First-principles data

- Hf<sub>3</sub>Cu intermetallic (P4/mmm), zinc dopant on a copper site (Zn<sub>Cu</sub>), 1 in 8: HSE12s density of states within about 0.4 eV of the Fermi energy 0.762 states/eV per atom
- ordered CdSe<sub>0.6</sub>Te<sub>0.4</sub> (R3m): HSE06 a-axis length 4.463 Å, c-axis lattice parameter 54.69 Å, density ρ 5.566 g/cc, average nearest-neighbor distance 2.694 Å, shortest nearest-neighbor distance 2.654 Å
- Pb<sub>4</sub>SSe<sub>4</sub>Sn(11-20) surface (R3m), 4.3 Å film: revTPSS conduction band minimum below the vacuum level 3.12 eV
- Ta<sub>6</sub>RhPt<sub>5</sub> intermetallic (Immm), (001) face, 5.9 Å film: r²SCAN surface energy 2.66 J/m2
- Hf6ZrCN6 (R3m): PBEsol density of states within about 0.4 eV of the Fermi energy 0.283 states/eV per atom
- Ta4In (I4/m), (001) surface, 3.5 Å film: PBEsol work function φ 3.69 eV
- cobalt niobium germanide CoNbGe<sub>2</sub> (P4/nmm), (100) face, 9.2 Å film: vdW-DF3-opt2 (remark: doubtful: it includes the strain energy of another functional's geometry) surface energy 2.06 J/m2
- Nb<sub>3</sub>FeCu intermetallic (Fmmm): PBEsol formation energy 0.14 eV per atom
- lithium calcium germanide Li<sub>2</sub>CaGe (Fm-3m), cadmium dopant on a lithium site (Cd<sub>Li</sub>), 1 in 32: MS1 (remark: doubtful: it includes the strain energy of another functional's geometry) substitution energy E<sub>sub</sub> 1.08 eV
- rubidium scandium fluoride Rb<sub>3</sub>ScF<sub>6</sub> (Fm-3m): HSE06 formation energy -3.41 eV per atom
- La<sub>9</sub>AlSn<sub>2</sub> intermetallic (P4/mmm), lead dopant on a tin site (Pb<sub>Sn</sub>), 1 in 4: AM05 (remark: doubtful: it includes the strain energy of another functional's geometry) substitution energy E<sub>sub</sub> 0.42 eV
- FePd<sub>4</sub>Co<sub>4</sub> intermetallic (C2/m): HISS density of states within about 0.4 eV of the Fermi energy 0.282 states/eV per atom, degree of spin polarisation around E<sub>F</sub> -37.76 %, largest local magnetic moment (spin contribution) 3.502 Bohr magnetons